{"compound": "cubic MoF6", "space_group": "Im-3m", "system": "(100) slab", "method": "r2SCAN+rVV10", "γ_surf [J m⁻²]": 0.02}
{"compound": "tetragonal AgCu2La2", "space_group": "P4/mbm", "system": "(210) slab", "method": "DFT (r2SCAN)", "remark": "perhaps lowered by a distortion", "γ_surf [J m⁻²]": 0.89}
{"compound": "monoclinic Sb4As3Te", "space_group": "Pm", "system": "(10-1) slab", "method": "r2SCAN+rVV10", "γ_surf [J m⁻²]": 0.30}
{"compound": "trigonal Sn2CuPt", "space_group": "P-3m1", "system": "(10-10) slab", "method": "DFT (r2SCAN)", "γ_surf [J m⁻²]": 0.96}
{"compound": "triclinic Sn15HfH64", "space_group": "P1", "system": "(1-10) slab", "method": "r2SCAN+rVV10", "γ_surf [J m⁻²]": 0.08}
{"compound": "hexagonal BaLiSb", "space_group": "P6_3/mmc", "system": "(20-21) slab", "method": "DFT (r2SCAN)", "remark": "may be polar", "γ_surf [J m⁻²]": 0.62}
{"compound": "C15 TaV2", "space_group": "Fd-3m", "system": "(331) surface", "method": "DFT-LDA", "γ_surf [J m⁻²]": 3.23}
{"compound": "trigonal BiAu2Pd3", "space_group": "P-3m1", "system": "(10-13) slab", "method": "DFT (r2SCAN)", "γ_surf [J m⁻²]": 1.02}
{"compound": "tetragonal Al2ZnGeN4", "space_group": "I-42m", "system": "(110) slab", "method": "DFT (r2SCAN)", "γ_surf [J m⁻²]": 2.26}
{"compound": "orthorhombic YOS", "space_group": "Cmce", "system": "(100) slab", "method": "DFT (r2SCAN)", "γ_surf [J m⁻²]": 0.86}
{"compound": "monoclinic PtNi2Si4", "space_group": "C2/m", "system": "(310) slab, treated as non-magnetic", "method": "DFT (r2SCAN)", "γ_surf [J m⁻²]": 1.63}
{"compound": "L21 GaTiNi2", "system": "(111) slab, treated as non-magnetic", "method": "DFT (PBEsol)", "γ_surf [J m⁻²]": 2.27}
{"compound": "tetragonal Sc5Te4", "space_group": "I4/m", "system": "(110) slab", "method": "DFT (r2SCAN)", "γ_surf [J m⁻²]": 0.41}
{"compound": "Ti4CuO2", "space_group": "Cmcm", "system": "(011) surface", "method": "DFT (r2SCAN)", "γ_surf [J m⁻²]": 2.01}
{"compound": "hexagonal BTe", "space_group": "P6_3/mmc", "system": "(0001) slab", "method": "r2SCAN+rVV10", "γ_surf [J m⁻²]": 0.15}
{"compound": "Pd2Sb", "space_group": "Cmc21", "system": "(112) surface", "method": "DFT (r2SCAN)", "γ_surf [J m⁻²]": 0.97}